amorphous InGaZnO4, O atom (bonded to 2 In and 2 Ga; 3.21 Å from the defect) at an O vacancy holding two H (charge +2; as one H on metal and a hydroxyl; the missing O was bonded to 2 In, 1 Ga and 1 Zn; nearest metals Ga at 2.0 Å, In at 2.2 Å, Zn at 2.5 Å, In at 2.5 Å and Zn at 3.2 Å) by DFT (r2SCAN) (remark: not checked against measurements; a learned potential made the glass; without the cell's charged background, about 0.2 eV higher per unit of positive charge; with the core hole its sign may differ) => initial-state O 1s binding-energy shift (relative to its element's mean in the defect-free film) 0.39 eV, initial-state O 1s binding-energy shift (relative to the same atom without the defect) 0.16 eV
Ru(0001)-(2×2)-O (0.25 ML, hcp sites), reaction Ru(tmm)(CO)3 → Ru(tmm)(CO)2* + CO* (Ru(tmm)(CO)3 = tricarbonyl(trimethylenemethane)ruthenium), 1.01 nm² surface unit cell, gas-phase pressure of 10 Pa by transition-state theory on optB88-vdW//r²SCAN+rVV10 (remark: r2SCAN+rVV10 missed its lab check on sticking probabilities) => Arrhenius activation energy of the reaction from the adsorbed state (250 °C) 0.35 eV, log10 of the rate constant of the reaction from the adsorbed state in s⁻¹ (250 °C) 9.8, log10 of the reverse rate constant in s⁻¹ (250 °C) 7.2, log10 of the forward rate per site in s⁻¹, ignoring the reverse reaction (250 °C) 4.2
amorphous Al2O3 with 7.2 OH per nm², full inhibitor layer of benzenethiol (bound by PhSH + OH* → C6H5S* + H2O), 1.11 nm² cell, 2.7 molecules per nm² by r²SCAN+rVV10 (remark: this method missed its lab check on layers' densities and losses; one patch of a glass that a learned potential made; the full layer is unfavourable at 200 °C and 100 Pa; the slab has a lower form) => mean reaction energy per molecule 0.03 eV, reaction energy of putting back the most weakly held molecule 0.30 eV
an extra Ru atom in amorphous SiO2 with one OH group to six Si, charge +2, mean over cells' lowest sites by DFT (r2SCAN) (remark: the glass is a bond-switching model) => Bader charge of Ru 1.37 e, net spin moment 3.3 μB
amorphous SiO2 with 4.1 OH per nm², band of the O-H stretch of weakly hydrogen-bonded OH bonded to Si (2 modes per cell) at the reacting site after the step O-H* + O-MoCl4* → (O)2MoCl3* + HCl (earlier: MoCl5 binds at O-H and loses Cl as HCl), 1.5 nm² cell by r²SCAN+rVV10 (remark: one small patch, and a learned potential made the glass; the product may have lower forms) => mean length of the stretching bonds 0.966 Å, Cartesian force constant between the bond's two atoms (along the bond) 47.1 eV/Å², hydrogen-bond length from H to Cl 2.41 Å
amorphous 4:2:3 indium-gallium-zinc oxide, Zn atom (neighbours O at 1.94, 2.02, 2.03, 2.15 and 2.31 Å; nearest metal In at 2.94 Å; 2.32 Å from the defect) at interstitial H (charge +1; as a hydroxyl; nearest metals Zn at 2.3 Å, In at 2.4 Å, Ga at 2.5 Å, Zn at 2.7 Å and In at 3.0 Å) by HSE06 ΔSCF on r²SCAN geometries (remark: not checked against measurements; a learned potential made the glass; includes a lasting rearrangement of the glass; without the cell's charged background, about 0.2 eV higher per unit of positive charge) => core-level Zn 2p binding-energy shift (relative to its element's mean in the defect-free film) 0.43 eV
pristine C54 TiSi2(001), surface Si atom (bonded to Si and 4 Ti, and to Si of the adsorbate; 0.2 Å above the adsorbate-free surface's top heavy atom) beside intact adsorbed SiH2(NEt2)2, adsorption density 0.64 nm⁻² by r²SCAN ΔSCF on r²SCAN+rVV10 geometries (remark: its lab check passed, but had no case like this; the thin slab distorts; the surface is metastable, as it has a lower form; partly dissociated, with a bond stretched by over 18%) => core-level Si 2p3/2 binding energy (from the Fermi level, calibrated to one measured line) 99.15 eV, core-level Si 2p3/2 binding-energy shift (relative to the substrate's own line) 0.18 eV, initial-state part of the Si 2p3/2 shift (relative to the substrate's own line) 0.22 eV, final-state (screening) part of the Si 2p3/2 shift (relative to the substrate's own line) -0.04 eV
amorphous 1:4:1 indium-gallium-zinc oxide, O atom (of a hydroxyl; neighbours Ga at 1.94 Å (which has 5 O), In at 2.09 Å (5 O); H at 0.987 Å; 0.99 Å from the defect) at interstitial H (charge +1; as a hydroxyl; nearest metals Ga at 2.4 Å, Ga at 2.6 Å, In at 2.6 Å, Ga at 2.8 Å and Ga at 2.9 Å) by DFT (r2SCAN) (remark: such values missed their lab check; a learned potential made the glass; includes a lasting rearrangement of the glass) => quadrupole coupling C_Q of ¹⁷O 6.66 MHz, field-gradient asymmetry η 0.29
the gas-phase reaction HfF4 → HfF3 + F by a collision-limit estimate on ωB97M(2)//PBE0-D3(BJ) (remark: not checked against measurements) => log10 of an upper bound on the high-pressure rate constant in s⁻¹ (200 °C) -55.2, log10 of an upper bound on the high-pressure rate constant in s⁻¹ (300 °C) -42.6, log10 of an upper bound on the high-pressure rate constant in s⁻¹ (400 °C) -33.7
H at the Σ13 symmetric tilt grain boundary of bcc Mo with boundary plane (431) and tilt axis [-111], area per solute atom of 1.01 nm² by RPBE (remark: only its sign in r2SCAN was checked against measurements) => Rice-Wang change in the work of separation per solute atom (negative if embrittling) (solute at its most stable site on either fracture surface) -0.70 eV
the gas-phase dissociation CF2ClI⁻ → CF2I + Cl⁻ by ωB97M-V//ωB97X-D3(BJ) (remark: not checked against measurements) => dissociation energy at 0 K 1.24 eV
β-Si3N4(0001) with 6.0 NH2 and 6.0 NH per nm², reaction N-SiH2(NEt2)* + N → N-SiH(NEt2)* + NH (hydrogen abstraction by a radical; following N-H* + SiH2(NEt2)2 → N-SiH2(NEt2)* + HNEt2; the grafted Si is bonded to one NH of the surface), 1.50 nm² cell by transition-state theory on r²SCAN+rVV10 (remark: not checked against measurements; the products lie above the transition state) => log10 of the rate of crossing the barrier in s⁻¹ (from the gas at 1 Torr, per free site, 100 °C) 3.5, log10 of the rate of crossing the barrier in s⁻¹ (from the gas at 1 Torr, per free site, 200 °C) 3.8, log10 of the rate of crossing the barrier in s⁻¹ (from the gas at 1 Torr, per free site, 300 °C) 4.0, log10 of the rate of crossing the barrier in s⁻¹ (from the gas at 1 Torr, per free site, 400 °C) 4.2, log10 of the rate constant of crossing the barrier in s⁻¹ (from the adsorbed state, 100 °C) 9.7
In-doped polar orthorhombic HfO2 (Pca2₁) with In on 18.8% of cation sites and charge-compensating vacancies on 4.69% of O sites, zero stress, single Hf26In6O61 SQS, single domain, axis 1 ∥ long axis, axis 3 ∥ P (fluorite reference) by DFT (LDA) (remark: not checked against measurements; the polar phase is strongly distorted) => piezoelectric constant e31 1.05 C/m², piezoelectric constant e32 -0.04 C/m², piezoelectric constant e15 0.30 C/m², piezoelectric constant e24 0.94 C/m²
hydroxylated m-HfO2(001) with 7.6 bridging OH/nm², band of the bend of OH bonded to two Hf (the 2nd highest in wavenumber of 5 such; one mode per cell) at the reacting site after the step O-H* + HfCl4 → O-HfCl3* + HCl, lateral cell size 1.1 nm² by rev-vdW-DF2 (remark: such values missed their lab check in r2SCAN+rVV10; the product may have lower forms) => harmonic wavenumber 1042 cm-1
reaction ZnH(OH)(g) + e⁻ → ZnH⁺(g) + OH⁻(g) + e⁻ by ωB97M-V//ωB97X-D3(BJ) (remark: not checked against measurements) => thermochemical threshold energy at 0 K 10.46 eV
the (40-43) twin boundary in WC-type MoP by DFT (PBEsol) (remark: not checked against measurements) => work of separation 2.98 J/m²